Relaxed structures from a DFT study of As on W's site in free-standing monolayer 2H-WSe2

They can include metastable forms and reference structures, such as a clean host or a free molecule. Learned potentials proposed many of the starting structures, and made any amorphous part.

A slab (AsSe72W35, charge +2, net moment 1 μB), relaxed in r2SCAN+rVV10:
108
Lattice="19.7951 0 0 -9.8975 17.143 0 0 0 19" pbc="T T F"
Se -6.515 13.255 7.68
Se -8.081 16.095 7.684
Se -4.839 16.158 7.68
Se 3.277 1.931 7.795
Se 6.614 1.92 7.77
Se 9.915 1.912 7.791
Se 13.208 1.908 7.837
Se 1.646 4.839 7.805
Se 4.95 4.779 7.793
Se 8.254 4.767 7.792
Se 11.553 4.759 7.802
Se 14.849 4.751 7.837
Se -3.297 7.607 7.806
Se -0.005 7.624 7.823
Se 3.3 7.633 7.806
Se 6.597 7.619 7.788
Se 9.896 7.611 7.791
Se 13.199 7.6 7.791
Se -4.931 10.442 7.771
Se -1.635 10.462 7.784
Se 1.65 10.476 7.797
Se 4.937 10.468 7.805
Se 8.234 10.466 7.792
Se 11.542 10.455 7.769
Se -3.257 13.309 7.758
Se 0.019 13.327 7.784
Se 3.292 13.336 7.822
Se 6.53 13.298 7.803
Se 9.864 13.34 7.793
Se -1.612 16.192 7.772
Se 1.661 16.195 7.806
Se 16.502 1.902 7.89
Se -1.654 4.756 7.859
Se 4.951 16.198 7.858
Se 0.069 1.965 7.957
Se 8.231 16.101 7.955
W -8.123 14.195 9.344
W -6.457 17.081 9.344
W 4.961 2.86 9.443
W 11.553 8.567 9.45
W -6.588 11.417 9.419
W -3.288 11.414 9.437
W 9.901 11.417 9.441
W -4.934 14.277 9.392
W -1.631 14.283 9.437
W -3.284 17.139 9.42
W 9.904 0.008 9.46
W 8.255 2.854 9.451
W 11.541 2.864 9.48
W 14.832 2.865 9.529
W 1.688 3.01 9.519
W -3.308 5.733 9.503
W 0.003 5.737 9.511
W 3.307 5.735 9.477
W 6.602 5.721 9.46
W 9.901 5.712 9.462
W 13.188 5.716 9.48
W -1.659 8.581 9.475
W 1.651 8.587 9.477
W 4.957 8.567 9.469
W 8.243 8.565 9.459
W 14.842 8.562 9.459
W -0.001 11.429 9.461
W 3.287 11.419 9.477
W 6.584 11.412 9.475
W 8.134 14.176 9.518
W 1.637 14.289 9.474
W 4.931 14.272 9.51
W 3.278 17.141 9.502
W 16.418 0.015 9.586
W 18.092 2.918 9.587
As 19.172 0.358 9.792
Se -8.274 16.205 10.799
Se 3.314 1.85 11.072
Se 6.604 1.895 11.105
Se 9.886 1.906 11.135
Se 4.965 4.754 11.127
Se 8.249 4.758 11.123
Se 11.534 4.769 11.145
Se 3.311 7.64 11.142
Se 6.606 7.615 11.136
Se 9.901 7.62 11.122
Se 13.189 7.628 11.134
Se -4.948 10.48 11.105
Se -1.656 10.49 11.13
Se 1.637 10.484 11.146
Se 4.937 10.456 11.141
Se 8.263 10.467 11.126
Se 11.558 10.477 11.104
Se -6.55 13.323 11.091
Se -3.297 13.332 11.083
Se -0.015 13.332 11.13
Se 9.952 13.348 11.071
Se -4.916 16.154 11.091
Se -1.652 16.188 11.105
Se 13.161 1.91 11.17
Se -1.674 4.841 11.206
Se 14.824 4.79 11.171
Se 1.682 4.871 11.202
Se -3.313 7.649 11.151
Se -0.005 7.66 11.153
Se 3.261 13.318 11.152
Se 6.521 13.251 11.2
Se 1.618 16.187 11.151
Se 4.868 16.172 11.205
Se 16.442 1.935 11.256
Se 0.066 2.16 11.32
Se 8.059 16.004 11.32

A slab (AsSe72W35, charge +2, net moment 1 μB), relaxed in r2SCAN+rVV10:
108
Lattice="19.7951 0 0 -9.8975 17.143 0 0 0 19" pbc="T T F"
Se 6.607 1.912 7.835
Se 9.898 1.914 7.827
Se 13.188 1.911 7.835
Se 16.492 1.904 7.849
Se -1.663 4.839 7.809
Se 1.664 4.841 7.807
Se 4.956 4.774 7.833
Se 8.251 4.766 7.833
Se 11.544 4.766 7.833
Se 14.839 4.774 7.833
Se -3.305 7.638 7.829
Se 0 7.648 7.835
Se 3.305 7.638 7.83
Se 6.601 7.619 7.828
Se 9.898 7.62 7.834
Se 13.194 7.619 7.827
Se -4.936 10.463 7.831
Se -1.643 10.481 7.825
Se 1.643 10.481 7.825
Se 4.937 10.463 7.831
Se 8.247 10.471 7.835
Se 11.548 10.472 7.835
Se -6.525 13.279 7.795
Se -3.274 13.323 7.838
Se 0.001 13.331 7.825
Se 3.275 13.323 7.837
Se 6.526 13.279 7.796
Se -4.87 16.164 7.804
Se -1.629 16.192 7.829
Se 1.631 16.192 7.829
Se 4.873 16.166 7.806
Se 3.301 1.902 7.851
Se 0.002 2.02 7.886
Se 9.898 13.358 7.861
Se -8.133 16.122 7.882
Se 8.135 16.122 7.882
As -0.004 0.01 9.513
W 9.898 0.013 9.5
W 4.955 2.868 9.5
W 8.256 2.86 9.5
W 11.54 2.86 9.5
W 14.839 2.868 9.5
W -1.687 2.984 9.501
W 1.684 2.989 9.5
W -3.306 5.742 9.5
W 0.001 5.744 9.501
W 3.307 5.742 9.5
W 6.603 5.722 9.5
W 9.898 5.718 9.5
W 13.193 5.722 9.5
W -1.655 8.59 9.5
W 1.655 8.59 9.5
W 4.955 8.569 9.5
W 8.244 8.569 9.5
W 11.552 8.569 9.5
W 14.841 8.569 9.5
W -6.581 11.418 9.5
W -3.285 11.415 9.5
W 0 11.433 9.5
W 3.285 11.416 9.5
W 6.582 11.417 9.5
W 9.897 11.429 9.5
W -8.116 14.184 9.5
W 8.117 14.185 9.5
W -4.93 14.275 9.5
W -1.629 14.287 9.5
W 1.631 14.287 9.5
W 4.931 14.274 9.5
W -6.454 17.112 9.5
W -3.274 17.138 9.5
W 3.274 17.138 9.5
W 6.458 17.117 9.501
Se 3.301 1.902 11.15
Se 0.001 2.024 11.121
Se 9.899 13.358 11.138
Se -8.13 16.121 11.124
Se 8.133 16.12 11.125
Se 6.608 1.912 11.165
Se 9.898 1.913 11.174
Se 13.188 1.911 11.165
Se 16.492 1.904 11.152
Se -1.663 4.84 11.192
Se 1.664 4.842 11.193
Se 4.956 4.774 11.168
Se 8.251 4.766 11.167
Se 11.544 4.766 11.167
Se 14.839 4.774 11.168
Se -3.305 7.638 11.171
Se 0 7.648 11.166
Se 3.305 7.639 11.171
Se 6.602 7.619 11.173
Se 9.898 7.62 11.166
Se 13.194 7.619 11.173
Se -4.936 10.463 11.169
Se -1.643 10.481 11.175
Se 1.643 10.482 11.175
Se 4.937 10.463 11.169
Se 8.247 10.472 11.165
Se 11.548 10.472 11.165
Se -6.525 13.279 11.205
Se -3.274 13.323 11.162
Se 0 13.331 11.175
Se 3.275 13.323 11.163
Se 6.526 13.278 11.205
Se -4.87 16.164 11.197
Se -1.629 16.192 11.171
Se 1.63 16.192 11.171
Se 4.873 16.165 11.195

A slab (AsSe72W35, charge +2, net moment 3 μB), relaxed in r2SCAN+rVV10:
108
Lattice="19.7951 0 0 -9.8975 17.143 0 0 0 19" pbc="T T F"
Se -6.527 13.268 7.704
Se -8.087 16.098 7.703
Se -4.857 16.161 7.704
Se 3.287 1.942 7.801
Se 6.613 1.914 7.783
Se 9.906 1.909 7.799
Se 13.203 1.911 7.835
Se -1.658 4.77 7.846
Se 1.65 4.836 7.812
Se 4.947 4.777 7.797
Se 8.25 4.77 7.799
Se 11.552 4.759 7.803
Se 14.844 4.753 7.835
Se -3.298 7.612 7.807
Se -0.009 7.627 7.82
Se 3.298 7.639 7.806
Se 6.598 7.619 7.799
Se 9.892 7.613 7.798
Se 13.197 7.609 7.799
Se -4.936 10.449 7.781
Se -1.64 10.47 7.793
Se 1.649 10.477 7.802
Se 4.931 10.467 7.806
Se 8.234 10.47 7.797
Se 11.546 10.459 7.783
Se -3.263 13.312 7.77
Se 0.01 13.328 7.793
Se 3.288 13.337 7.82
Se 6.534 13.296 7.812
Se 9.859 13.325 7.801
Se -1.62 16.193 7.781
Se 1.656 16.192 7.807
Se 4.938 16.193 7.846
Se 16.502 1.901 7.876
Se 0.062 1.977 7.931
Se 8.217 16.101 7.932
W -6.583 11.421 9.437
W -3.296 11.416 9.449
W -8.155 14.196 9.366
W -4.931 14.275 9.408
W -1.637 14.288 9.449
W -6.475 17.107 9.366
W -3.286 17.133 9.437
W 9.903 0.002 9.465
W 13.171 0 9.499
W 4.964 2.863 9.454
W 8.252 2.861 9.46
W 11.536 2.864 9.481
W 14.839 2.861 9.52
W 1.688 2.994 9.519
W -3.313 5.736 9.499
W -0.001 5.741 9.507
W 3.31 5.748 9.48
W 6.594 5.716 9.467
W 9.904 5.71 9.468
W 13.185 5.72 9.481
W -1.66 8.584 9.477
W 1.646 8.585 9.48
W 4.952 8.569 9.473
W 8.244 8.574 9.467
W 11.545 8.565 9.46
W 14.847 8.566 9.465
W 0.001 11.428 9.467
W 3.285 11.425 9.479
W 6.574 11.402 9.48
W 9.9 11.412 9.453
W 8.149 14.184 9.519
W 1.634 14.288 9.477
W 4.925 14.273 9.506
W 16.407 0.005 9.568
W 18.096 2.931 9.568
As 19.161 0.366 9.736
Se -8.311 16.227 10.779
Se 3.318 1.868 11.091
Se 6.606 1.895 11.116
Se 9.884 1.905 11.138
Se 4.957 4.757 11.137
Se 8.248 4.763 11.131
Se 11.538 4.767 11.15
Se 3.307 7.645 11.148
Se 6.604 7.615 11.139
Se 9.896 7.618 11.131
Se 13.19 7.63 11.138
Se -4.95 10.479 11.12
Se -1.657 10.491 11.136
Se 1.639 10.482 11.149
Se 4.93 10.457 11.148
Se 8.256 10.471 11.137
Se 11.56 10.474 11.116
Se -6.561 13.331 11.102
Se -3.297 13.332 11.099
Se -0.016 13.332 11.136
Se 9.939 13.335 11.091
Se -4.928 16.16 11.103
Se -1.653 16.19 11.12
Se 13.165 1.912 11.165
Se 16.455 1.929 11.238
Se -1.676 4.84 11.2
Se 14.824 4.785 11.166
Se 1.68 4.867 11.193
Se -3.31 7.646 11.154
Se -0.009 7.657 11.155
Se 3.262 13.322 11.155
Se 6.522 13.254 11.193
Se 1.621 16.187 11.154
Se 4.868 16.174 11.2
Se 0.059 2.148 11.297
Se 8.067 16.018 11.297

A slab (AsSe72W35, net moment 1 μB), relaxed in r2SCAN+rVV10:
108
Lattice="19.7951 0 0 -9.8975 17.143 0 0 0 19" pbc="T T F"
Se 6.601 1.904 7.832
Se 9.897 1.908 7.834
Se 13.189 1.907 7.84
Se 16.486 1.91 7.833
Se 0.048 2.084 7.823
Se -1.663 4.807 7.835
Se 4.952 4.764 7.835
Se 8.248 4.762 7.835
Se 11.544 4.763 7.834
Se 14.84 4.767 7.84
Se 1.665 4.861 7.809
Se -3.302 7.629 7.83
Se -0.005 7.646 7.834
Se 3.305 7.641 7.83
Se 6.601 7.617 7.831
Se 9.897 7.618 7.835
Se 13.194 7.618 7.835
Se -4.933 10.458 7.828
Se -1.644 10.477 7.829
Se 1.644 10.479 7.829
Se 4.932 10.46 7.83
Se 8.248 10.472 7.835
Se 11.549 10.474 7.832
Se -6.534 13.283 7.807
Se -3.271 13.317 7.829
Se 0.002 13.327 7.829
Se 3.273 13.324 7.834
Se 6.52 13.269 7.81
Se 8.116 16.058 7.823
Se -4.873 16.159 7.807
Se -1.626 16.185 7.828
Se 1.64 16.188 7.83
Se 4.903 16.179 7.835
Se 3.278 1.887 7.867
Se 9.901 13.361 7.867
Se -8.149 16.133 7.866
W 9.903 0 9.5
W 16.42 0 9.506
As 19.276 0.3 9.509
W -1.688 2.923 9.506
W 4.951 2.855 9.497
W 8.247 2.856 9.499
W 11.541 2.862 9.502
W 14.84 2.86 9.505
W 1.671 3.012 9.501
W -3.31 5.74 9.504
W 6.599 5.717 9.499
W 9.897 5.714 9.5
W 13.19 5.717 9.502
W 0.004 5.752 9.503
W 3.31 5.75 9.499
W -4.946 8.566 9.5
W -1.656 8.583 9.501
W 1.651 8.586 9.501
W 4.951 8.57 9.499
W 8.246 8.569 9.499
W 11.547 8.572 9.499
W -6.574 11.403 9.496
W -3.286 11.416 9.498
W 0.001 11.428 9.5
W 3.287 11.419 9.501
W 6.572 11.401 9.5
W 9.9 11.427 9.497
W -8.131 14.239 9.491
W 8.124 14.19 9.502
W -4.913 14.265 9.493
W -1.633 14.28 9.498
W 1.636 14.285 9.501
W 4.917 14.263 9.503
W -6.499 17.065 9.491
W -3.265 17.134 9.496
W 3.271 17.139 9.504
Se 3.28 1.882 11.126
Se 9.907 13.361 11.126
Se -8.157 16.138 11.108
Se 6.6 1.902 11.162
Se 9.894 1.907 11.166
Se 13.186 1.908 11.167
Se 16.485 1.911 11.18
Se 0.052 2.089 11.189
Se -1.663 4.809 11.173
Se 4.952 4.762 11.162
Se 8.247 4.762 11.163
Se 11.542 4.764 11.168
Se 14.838 4.769 11.167
Se 1.669 4.862 11.193
Se -3.303 7.632 11.173
Se -0.004 7.648 11.169
Se 3.306 7.641 11.17
Se 6.601 7.617 11.167
Se 9.897 7.619 11.163
Se 13.193 7.62 11.166
Se -4.934 10.462 11.167
Se -1.645 10.479 11.17
Se 1.643 10.479 11.172
Se 4.932 10.459 11.17
Se 8.249 10.473 11.162
Se 11.549 10.476 11.162
Se -6.536 13.287 11.179
Se -3.274 13.319 11.163
Se 0 13.328 11.17
Se 3.271 13.322 11.169
Se 6.52 13.266 11.193
Se 8.114 16.053 11.189
Se -4.877 16.159 11.179
Se -1.63 16.185 11.167
Se 1.636 16.187 11.173
Se 4.901 16.177 11.173

A slab (AsSe72W35, net moment 3 μB), relaxed in r2SCAN+rVV10:
108
Lattice="19.7951 0 0 -9.8975 17.143 0 0 0 19" pbc="T T F"
Se -6.538 13.282 7.723
Se -4.874 16.163 7.723
Se 3.282 1.915 7.797
Se 6.606 1.909 7.771
Se 9.904 1.908 7.782
Se 13.201 1.907 7.808
Se 16.502 1.901 7.845
Se 0.038 1.999 7.843
Se -1.658 4.773 7.82
Se 1.645 4.818 7.78
Se 4.946 4.77 7.783
Se 8.248 4.765 7.781
Se 11.548 4.761 7.787
Se 14.847 4.756 7.808
Se -3.299 7.618 7.787
Se -0.004 7.627 7.796
Se 3.299 7.63 7.786
Se 6.597 7.62 7.779
Se 9.895 7.617 7.781
Se 13.197 7.611 7.782
Se -4.935 10.456 7.769
Se -1.64 10.47 7.777
Se 1.65 10.476 7.782
Se 4.939 10.47 7.786
Se 8.239 10.475 7.783
Se 11.547 10.467 7.77
Se -3.268 13.315 7.762
Se 0.011 13.328 7.776
Se 3.29 13.333 7.796
Se 6.547 13.309 7.78
Se 9.879 13.343 7.797
Se -8.141 16.128 7.751
Se 8.185 16.111 7.843
Se -1.626 16.188 7.769
Se 1.651 16.19 7.787
Se 4.935 16.192 7.82
W 9.9 0.001 9.447
W 4.959 2.858 9.439
W 8.249 2.856 9.442
W 6.597 5.719 9.446
W 9.897 5.714 9.448
W -4.949 8.568 9.447
W 8.243 8.57 9.446
W 11.548 8.57 9.442
W -6.581 11.415 9.428
W -3.289 11.419 9.436
W 0.002 11.427 9.447
W 9.902 11.419 9.439
W -8.157 14.218 9.391
W -4.923 14.271 9.416
W -1.636 14.282 9.436
W -6.495 17.098 9.391
W -3.278 17.134 9.428
W 16.427 -0.001 9.524
W -1.683 2.917 9.524
W 11.541 2.862 9.458
W 14.837 2.862 9.487
W 1.685 2.98 9.487
W -3.309 5.737 9.471
W 0 5.738 9.476
W 3.299 5.734 9.456
W 13.189 5.717 9.458
W -1.655 8.58 9.455
W 1.65 8.583 9.455
W 4.951 8.57 9.45
W 3.29 11.422 9.455
W 6.581 11.419 9.456
W 8.159 14.194 9.487
W 1.639 14.286 9.455
W 4.928 14.274 9.476
W 3.274 17.14 9.471
As 19.245 0.318 9.696
Se -8.196 16.16 10.98
Se 3.309 1.87 11.078
Se 6.603 1.897 11.102
Se 9.889 1.906 11.115
Se 13.173 1.908 11.136
Se 4.955 4.757 11.111
Se 8.246 4.761 11.109
Se 11.537 4.767 11.122
Se 14.831 4.78 11.136
Se -3.308 7.642 11.128
Se -0.003 7.65 11.128
Se 3.306 7.635 11.12
Se 6.601 7.617 11.115
Se 9.897 7.621 11.109
Se 13.191 7.626 11.115
Se -4.942 10.475 11.104
Se -1.65 10.485 11.115
Se 1.643 10.48 11.122
Se 4.939 10.462 11.119
Se 8.255 10.473 11.111
Se 11.556 10.476 11.102
Se -6.555 13.318 11.101
Se -3.287 13.326 11.094
Se -0.008 13.329 11.115
Se 3.271 13.321 11.128
Se 9.932 13.342 11.078
Se -4.913 16.16 11.101
Se -1.646 16.185 11.104
Se 1.625 16.186 11.128
Se 16.465 1.922 11.184
Se -1.67 4.827 11.159
Se 1.668 4.844 11.166
Se 6.536 13.276 11.166
Se 4.882 16.176 11.159
Se 0.039 2.123 11.277
Se 8.078 16.047 11.277

A slab (AsSe72W35, charge +1, net moment 2 μB), relaxed in r2SCAN+rVV10:
108
Lattice="19.7951 0 0 -9.8975 17.143 0 0 0 19" pbc="T T F"
Se 6.608 1.909 7.835
Se 9.898 1.911 7.83
Se 13.188 1.909 7.835
Se -1.663 4.843 7.807
Se 1.663 4.842 7.807
Se 4.955 4.771 7.835
Se 8.25 4.766 7.834
Se 11.545 4.766 7.834
Se 14.841 4.771 7.835
Se -3.305 7.639 7.83
Se 0 7.648 7.836
Se 3.305 7.639 7.83
Se 6.602 7.62 7.831
Se 9.898 7.619 7.834
Se 13.194 7.62 7.83
Se -4.937 10.464 7.829
Se -1.644 10.481 7.827
Se 1.645 10.481 7.827
Se 4.937 10.464 7.83
Se 8.245 10.47 7.835
Se 11.55 10.47 7.835
Se -6.537 13.285 7.807
Se -3.276 13.323 7.836
Se 0 13.33 7.827
Se 3.276 13.323 7.836
Se 6.537 13.285 7.808
Se -4.875 16.166 7.807
Se -1.631 16.19 7.829
Se 1.631 16.19 7.83
Se 4.874 16.166 7.807
Se 3.298 1.906 7.853
Se 16.499 1.906 7.855
Se -0.001 2.031 7.881
Se 9.898 13.338 7.854
Se -8.141 16.131 7.88
Se 8.142 16.133 7.882
As 0.004 0.003 9.503
W 9.897 0.007 9.5
W 4.957 2.864 9.5
W 8.254 2.861 9.5
W 11.542 2.861 9.5
W 14.838 2.864 9.5
W -1.684 2.994 9.5
W 1.685 2.992 9.5
W -3.305 5.745 9.5
W 0 5.744 9.5
W 3.305 5.744 9.5
W 6.602 5.721 9.5
W 9.898 5.717 9.5
W 13.193 5.721 9.5
W -1.656 8.589 9.5
W 1.656 8.589 9.5
W 4.953 8.571 9.5
W 8.246 8.569 9.5
W 11.549 8.568 9.5
W 14.842 8.572 9.5
W -6.577 11.412 9.5
W -3.289 11.418 9.5
W 0 11.431 9.5
W 3.289 11.418 9.5
W 6.577 11.412 9.5
W 9.898 11.422 9.5
W -8.149 14.191 9.5
W 8.15 14.192 9.5
W -4.925 14.275 9.5
W -1.633 14.286 9.5
W 1.633 14.286 9.5
W 4.925 14.275 9.5
W -6.465 17.11 9.5
W -3.272 17.136 9.5
W 3.272 17.137 9.5
W 6.465 17.108 9.5
Se 3.298 1.906 11.147
Se 16.498 1.906 11.146
Se 0 2.031 11.121
Se 9.898 13.339 11.146
Se -8.14 16.13 11.121
Se 8.141 16.132 11.121
Se 6.608 1.909 11.164
Se 9.898 1.911 11.169
Se 13.188 1.909 11.165
Se -1.663 4.843 11.193
Se 1.663 4.842 11.193
Se 4.955 4.771 11.165
Se 8.25 4.766 11.166
Se 11.545 4.766 11.166
Se 14.84 4.771 11.165
Se -3.306 7.64 11.17
Se 0 7.648 11.164
Se 3.306 7.639 11.17
Se 6.602 7.62 11.169
Se 9.898 7.619 11.166
Se 13.193 7.62 11.169
Se -4.936 10.464 11.17
Se -1.644 10.482 11.172
Se 1.645 10.482 11.172
Se 4.937 10.464 11.17
Se 8.245 10.47 11.165
Se 11.55 10.47 11.165
Se -6.537 13.285 11.193
Se -3.276 13.323 11.163
Se 0 13.33 11.172
Se 3.276 13.323 11.164
Se 6.537 13.285 11.193
Se -4.874 16.166 11.193
Se -1.631 16.19 11.17
Se 1.631 16.19 11.17
Se 4.874 16.166 11.193

A slab (AsSe72W35, charge +1), relaxed in r2SCAN+rVV10:
108
Lattice="19.7951 0 0 -9.8975 17.143 0 0 0 19" pbc="T T F"
Se 6.602 1.904 7.834
Se 9.9 1.908 7.831
Se 13.188 1.907 7.835
Se 16.482 1.913 7.82
Se 0.056 2.087 7.819
Se -1.661 4.804 7.834
Se 4.955 4.76 7.835
Se 8.251 4.76 7.836
Se 11.545 4.763 7.831
Se 14.84 4.768 7.835
Se 1.67 4.867 7.8
Se -3.3 7.628 7.827
Se -0.002 7.646 7.832
Se 3.309 7.638 7.832
Se 6.605 7.615 7.83
Se 9.9 7.617 7.836
Se 13.195 7.615 7.831
Se -4.931 10.455 7.832
Se -1.64 10.475 7.828
Se 1.647 10.478 7.827
Se 4.937 10.458 7.832
Se 8.253 10.471 7.835
Se 11.549 10.473 7.834
Se -6.519 13.275 7.803
Se -3.267 13.315 7.835
Se 0.006 13.326 7.828
Se 3.274 13.322 7.832
Se 6.518 13.263 7.8
Se 8.119 16.051 7.82
Se -4.858 16.151 7.803
Se -1.623 16.186 7.832
Se 1.641 16.187 7.827
Se 4.907 16.179 7.834
Se 3.272 1.871 7.877
Se 9.913 13.372 7.877
Se -8.12 16.117 7.869
W 9.909 0.003 9.5
W 16.428 0.011 9.5
As 19.288 0.294 9.5
W 4.953 2.854 9.5
W 8.251 2.852 9.5
W 11.543 2.862 9.5
W 14.841 2.86 9.5
W 18.102 2.91 9.5
W 1.663 3.028 9.5
W -3.309 5.739 9.5
W 3.311 5.741 9.5
W 6.601 5.716 9.5
W 9.9 5.713 9.5
W 13.19 5.715 9.5
W 0.011 5.75 9.5
W -1.654 8.581 9.5
W 1.654 8.586 9.5
W 4.957 8.566 9.5
W 8.248 8.568 9.5
W 11.553 8.571 9.5
W 14.849 8.56 9.5
W -6.576 11.405 9.5
W -3.281 11.411 9.5
W 0.004 11.426 9.5
W 3.288 11.417 9.5
W 6.582 11.405 9.5
W 9.902 11.426 9.5
W -8.095 14.223 9.5
W 8.107 14.19 9.5
W -4.913 14.265 9.5
W -1.625 14.279 9.5
W 1.639 14.285 9.5
W 4.923 14.258 9.5
W -6.468 17.042 9.5
W -3.267 17.135 9.5
W 3.273 17.139 9.5
Se 3.272 1.871 11.123
Se 9.913 13.372 11.123
Se -8.12 16.117 11.131
Se 6.602 1.904 11.166
Se 9.9 1.908 11.169
Se 13.188 1.907 11.165
Se 16.482 1.913 11.18
Se 0.056 2.087 11.181
Se -1.661 4.804 11.166
Se 4.955 4.759 11.165
Se 8.251 4.76 11.164
Se 11.545 4.763 11.169
Se 14.84 4.768 11.165
Se 1.67 4.867 11.2
Se -3.3 7.628 11.174
Se -0.002 7.646 11.168
Se 3.309 7.638 11.168
Se 6.605 7.615 11.171
Se 9.901 7.617 11.164
Se 13.195 7.615 11.169
Se -4.931 10.455 11.168
Se -1.64 10.475 11.173
Se 1.647 10.478 11.174
Se 4.937 10.458 11.168
Se 8.253 10.471 11.165
Se 11.549 10.473 11.166
Se -6.519 13.275 11.197
Se -3.267 13.315 11.165
Se 0.006 13.326 11.173
Se 3.274 13.322 11.168
Se 6.518 13.263 11.2
Se 8.119 16.051 11.18
Se -4.858 16.151 11.197
Se -1.623 16.186 11.168
Se 1.641 16.187 11.174
Se 4.907 16.179 11.166

A slab (AsSe72W35, charge +1, net moment 2 μB), relaxed in HSE06:
108
Lattice="19.7233 0 0 -9.8616 17.0809 0 0 0 19" pbc="T T F"
Se 6.585 1.899 7.838
Se 9.863 1.901 7.834
Se 13.14 1.899 7.839
Se 8.221 4.746 7.837
Se 11.504 4.746 7.837
Se -1.657 4.823 7.81
Se 1.658 4.822 7.81
Se 4.938 4.753 7.838
Se 14.787 4.752 7.839
Se -3.293 7.61 7.833
Se 0 7.617 7.839
Se 3.294 7.609 7.833
Se 6.578 7.589 7.834
Se 9.862 7.588 7.837
Se 13.146 7.589 7.834
Se -4.918 10.424 7.833
Se -1.638 10.441 7.831
Se 1.639 10.441 7.831
Se 4.919 10.424 7.833
Se 8.215 10.428 7.838
Se 11.51 10.428 7.839
Se -6.514 13.235 7.811
Se 6.515 13.234 7.81
Se -3.265 13.272 7.84
Se 0 13.279 7.831
Se 3.266 13.272 7.84
Se -4.857 16.105 7.811
Se -1.625 16.128 7.833
Se 1.625 16.128 7.833
Se 4.857 16.104 7.81
Se 3.29 1.899 7.857
Se 16.437 1.897 7.859
Se 0 2.018 7.887
Se 9.862 13.283 7.857
Se -8.115 16.073 7.889
Se 8.115 16.072 7.888
As -0.002 0.002 9.504
W 9.862 0.004 9.5
W 8.225 2.848 9.5
W 11.501 2.847 9.5
W 4.942 2.853 9.5
W 14.783 2.852 9.5
W -1.677 2.981 9.5
W 1.68 2.979 9.5
W -3.292 5.723 9.5
W 0 5.72 9.5
W 3.293 5.722 9.499
W 6.579 5.698 9.5
W 9.862 5.693 9.5
W 13.146 5.698 9.5
W 4.935 8.538 9.5
W 8.217 8.535 9.5
W 11.508 8.535 9.5
W 14.789 8.538 9.5
W -1.649 8.555 9.5
W 1.65 8.555 9.5
W -6.552 11.369 9.5
W -3.277 11.375 9.5
W 0 11.387 9.5
W 3.278 11.375 9.5
W 6.553 11.368 9.5
W 9.862 11.374 9.5
W -8.121 14.137 9.5
W 8.121 14.137 9.5
W -4.908 14.221 9.5
W -1.628 14.231 9.5
W 1.628 14.231 9.5
W 4.908 14.22 9.5
W -6.442 17.046 9.5
W 6.442 17.043 9.5
W -3.26 17.071 9.5
W 3.26 17.07 9.5
Se 3.29 1.9 11.143
Se 16.437 1.898 11.142
Se 0.001 2.019 11.114
Se 9.862 13.283 11.143
Se -8.114 16.072 11.113
Se 8.114 16.071 11.114
Se 6.585 1.899 11.161
Se 9.862 1.901 11.166
Se 13.14 1.899 11.161
Se 8.221 4.746 11.162
Se 11.504 4.746 11.162
Se -1.657 4.823 11.19
Se 1.658 4.822 11.189
Se 4.938 4.753 11.161
Se 14.787 4.752 11.161
Se -3.293 7.61 11.167
Se 0.001 7.617 11.16
Se 3.294 7.609 11.166
Se 6.578 7.589 11.165
Se 9.862 7.588 11.162
Se 13.146 7.589 11.166
Se -4.918 10.424 11.167
Se -1.638 10.441 11.169
Se 1.639 10.441 11.168
Se 4.919 10.424 11.167
Se 8.214 10.428 11.161
Se 11.509 10.428 11.161
Se -6.514 13.235 11.19
Se 6.515 13.234 11.19
Se -3.265 13.272 11.16
Se 0 13.279 11.169
Se 3.265 13.272 11.16
Se -4.857 16.105 11.19
Se -1.625 16.128 11.167
Se 1.625 16.128 11.167
Se 4.857 16.104 11.19
